(0001)-oriented HfMnNi4Ga2 surface (R-3m)
functional: DFT-r2SCAN
remark: perhaps lowered by a distortion
surface energy per unit area: 1.8 J m-2

ZrNb2C3 (Immm), (103) surface
functional: DFT-r2SCAN
surface energy per unit area: 1.6 J m-2

(211)-oriented LiLaMg2 surface (Fm-3m)
functional: DFT-r2SCAN
remark: perhaps lowered by a distortion
surface energy per unit area: 0.8 J m-2

(11-20)-oriented Bi2TeS2 surface (R3m)
functional: r2SCAN+rVV10
surface energy per unit area: 0.6 J m-2

YTaRhIrSb2 (I212121), (012) surface
functional: DFT-r2SCAN
surface energy per unit area: 1.6 J m-2

(1-10)-oriented Cd2ZnGaSi2As5S surface (P1)
functional: DFT-r2SCAN
surface energy per unit area: 0.6 J m-2

(01-18)-oriented Na2Ga3N3H2 surface (R3m)
functional: DFT-r2SCAN
surface energy per unit area: 1.2 J m-2

(20-21)-oriented Ta2MoC3 surface (P6_3/mmc)
functional: DFT-r2SCAN
surface energy per unit area: 2.5 J m-2

HfBeGe (P-6m2), (11-20) surface
functional: DFT-PBEsol
surface energy per unit area: 2.2 J m-2

(131)-oriented ordered Cd0.5Zn0.5As2 surface (F222)
functional: r2SCAN+rVV10
remark: may be polar
surface energy per unit area: 0.7 J m-2

(100)-oriented LuBiS3 surface (Pnma)
functional: DFT-r2SCAN
surface energy per unit area: 0.6 J m-2

β-Ta (P42/mnm), (110) surface
functional: DFT-r2SCAN
surface energy per unit area: 2.8 J m-2
experimental value: Ta (bcc, Im-3m): mean surface energy = 2.8 J/m²

Zr3Ru2CuIn3 (P-62m), (21-31) surface
functional: DFT-r2SCAN
surface energy per unit area: 1.6 J m-2

Zr3W4N12 (P4/nbm), (110) surface
functional: DFT-r2SCAN
remark: perhaps lowered by a distortion
surface energy per unit area: 1.3 J m-2

(010)-oriented Ag2Hg2GaAsSe6 surface (Cm)
functional: r2SCAN+rVV10
surface energy per unit area: 0.3 J m-2

(01-12)-oriented Fe8Sn surface (R-3)
functional: DFT-r2SCAN
surface energy per unit area: 2.0 J m-2

(01-12)-oriented Mn2Ru4N surface (P-3m1)
functional: DFT-r2SCAN
surface energy per unit area: 2.5 J m-2

Nd2BiO2 (Cmce), (100) surface
functional: r2SCAN+rVV10
remark: perhaps lowered by a distortion
surface energy per unit area: 1.2 J m-2

(100)-oriented TmMgS2 surface (Fd-3m)
functional: DFT-r2SCAN
surface energy per unit area: 0.6 J m-2

beta-BiI (C2/m), (201) surface
functional: r2SCAN+rVV10
surface energy per unit area: 0.2 J m-2

(211)-oriented Mn7Co surface (Im-3m)
functional: DFT-r2SCAN
surface energy per unit area: 1.8 J m-2

Li2Ba4SrGa2P4H2S2 (Pc), (101) surface
functional: DFT-r2SCAN
surface energy per unit area: 0.5 J m-2

(100)-oriented Cs2NaP3O9 surface (P2_13)
functional: DFT-r2SCAN
remark: perhaps lowered by a distortion
surface energy per unit area: 0.2 J m-2

(311)-oriented Sc3O4 surface (Fd-3m)
functional: DFT-PBEsol
remark: perhaps lowered by a distortion
surface energy per unit area: 1.2 J m-2

(112)-oriented NaLi3Ag2Sb2 surface (P-4m2)
functional: r2SCAN+rVV10
surface energy per unit area: 0.6 J m-2

(100)-oriented Ir2Pt3P10 surface (Pc)
functional: DFT-r2SCAN
remark: may be polar
surface energy per unit area: 1.5 J m-2

ZnGa2SnP4 (I-4), (211) surface
functional: DFT-r2SCAN
surface energy per unit area: 0.9 J m-2

(221)-oriented Mg4Pd5Sn4 surface (P-43m)
functional: DFT-PBEsol
surface energy per unit area: 1.1 J m-2

(031)-oriented Be2Ge3O8 surface (Pmn2_1)
functional: DFT-r2SCAN
surface energy per unit area: 1.2 J m-2

(0001)-oriented Fe(OH)F surface (R3m)
functional: r2SCAN+rVV10
remark: may be polar
surface energy per unit area: 0.6 J m-2

(310)-oriented γ-TeO2 surface
functional: DFT-r2SCAN
surface energy per unit area: 0.4 J m-2

(10-11)-oriented Na6LaSb3 surface (R-3m)
functional: DFT-r2SCAN
remark: perhaps lowered by a distortion
surface energy per unit area: 0.5 J m-2